Calculated properties

formula & space group & system & functional & remark & result \\
\hline
H-covered Ge(110) & - & reaction SnCl4(g) + H* → SnCl3* + HCl(g) (exchange with a surface group; the two bonds swap partners) at a surface Ge atom, slab model with a 1.36 nm² lateral cell & r²SCAN+rVV10 & - & new Sn-Ge bond length in the product 2.65 Å \\
a-InGaZnO$_{4}$ at a low density of 4.75 g/cm³ & - & Zn atom (neighbours O at 1.81, 1.91 and 2.06 Å; nearest metal In at 2.82 Å; 4.38 Å from the defect) at an O vacancy holding one H (charge 0; as H on metal; the missing O was bonded to 2 In, 1 Ga and 1 Zn; nearest metals Zn at 2.0 Å, Ga at 2.2 Å, In at 2.6 Å, In at 2.9 Å and Ga at 3.2 Å) & HSE06 on r²SCAN geometries & a learned potential made the glass; this form is never the stable one in HSE06 & l = 0 component of the spin population in the atom's PAW augmentation sphere 0.003 electrons; p spin population ρ$_{p}$ inside the atom's PAW sphere 0.002 electrons; d-orbital spin population in the atom's PAW sphere 0.000 electrons \\
nickel monoaluminide (NiAl) & Pm$\bar{3}$m & uniaxial tension along [100] superimposed on a constant hydrostatic pressure of 4 GPa, other stress components relaxed, stress and strain relative to the hydrostatic state & r²SCAN & - & ε$_{trans}$ along [010] at ε$_{axial}$ = +1% -0.4 %; ε$_{trans}$ along [010] at ε$_{axial}$ = +2.5% -1.0 %; ε$_{trans}$ along [010] at ε$_{axial}$ = +5% -1.9 %; ε$_{trans}$ along [010] at ε$_{axial}$ = +7.5% -2.9 %; ε$_{trans}$ along [010] at ε$_{axial}$ = +10% -3.8 %; ε$_{trans}$ along [010] at ε$_{axial}$ = +12.5% -4.7 % \\
ordered Si$_{0.5}$Ge$_{0.5}$ & F$\bar{4}$3m & Si recoil, struck atom coordinated to 4 Ge, 144 atoms per cell, 0 K, momentum transfer along [0.27 -0.77 1], 48° off the direction to a bonded atom, Si lying 3.8 Å downrange at a lateral offset of 1.0 Å & r²SCAN molecular dynamics & - & peak kinetic energy of any non-PKA atom (6.91 eV recoil) 2.3 eV; peak kinetic energy of any non-PKA atom (8.29 eV recoil) 2.6 eV; peak kinetic energy of any non-PKA atom (9.95 eV recoil) 1.9 eV; peak kinetic energy of any non-PKA atom (10.9 eV recoil) 1.1 eV; peak kinetic energy of any non-PKA atom (11.9 eV recoil) 0.8 eV \\
initially bare monoclinic HfO2(-111), then modified (O replaced by 2 Cl: 0.8 per nm²) & - & recoil ejection of Cl from the surface, 1.31 nm² slab at 0 K, Cl launched at 6.731 eV along the outward normal from 0.20 Å below the top atom, 2 bonds to substrate Hf, single run & r²SCAN molecular dynamics & the fragment may still share charge with the slab where its flight was stopped & potential energy change ΔV at 80.31 fs along the trajectory 4.57 eV \\
B diffusing outward at the Pt(111) surface & - & 2.1 at./nm² of B, subsurface-to-surface migration between the most stable sites, starting depth up to 2.15 Å & BEEF-vdW + harmonic transition-state theory on rescaled rev-vdW-DF2 geometries and vibrations & not checked against measurements & log10 of the rate coefficient in 1/s at 200 °C 6.3; log10 of the rate coefficient in 1/s at 300 °C 7.6; log10 of the rate coefficient in 1/s at 400 °C 8.5 \\
gaseous N,N'-diisopropylformamidine (HiPr-fmd) & - & C atom (bonded to 3 H and C; the lower in binding energy of 2 such; one of 2 alike), isolated molecule & r²SCAN ΔSCF on r²SCAN+rVV10 geometries & - & C 1s XPS binding energy on the vacuum scale with single-line experimental calibration 289.97 eV; C 1s core-level shift with respect to C bound to 4 H atoms in gaseous CH$_{4}$ -0.87 eV; ΔBE_initial(C 1s) vs. C bonded to 4 H in CH$_{4}$(g) -0.10 eV; screening contribution to the C 1s binding energy shift with respect to C bound to 4 H atoms in gaseous CH$_{4}$ -0.77 eV \\
gaseous SiF2(NCO) & - & name: difluoro(isocyanato)silicon & ωB97M-V without VV10//ωB97X-D3(BJ) & not checked against measurements & mean static electronic polarisability 7.13 Å³ \\